Computed values

Calculations on an O atom (neighbours Ga at 1.79 Å (which has 4 O), Ga at 1.82 Å (5 O); 3.53 Å from the defect) at an O vacancy with one H 3.0 Å away (charge -1; as H on metal; the missing O was bonded to 2 Ga and 2 Zn; the metals nearest to the vacant site are Ga at 1.1 Å, Ga at 1.7 Å, Zn at 2.5 Å, Ga at 3.2 Å and Zn at 3.4 Å) in amorphous gallium-zinc oxide (2:1 Ga:Zn) with DFT-r2SCAN (remark: not checked against measurements; a learned potential made the glass; metals trap two of the electrons; includes a lasting rearrangement of the glass; without the cell's charged background, about 0.2 eV higher per unit of positive charge; with the core hole its sign may differ) yield an initial-state ΔBE(O 1s) vs. the O mean in the defect-free film of -0.98 eV and an O 1s binding energy shift in the initial-state approximation, relative to the same atom without the defect of -0.75 eV.